When normal spinel MnGa2O4 is calculated with r2SCAN+U, the energy separation to the next valence band of the same spin is 0.00 eV.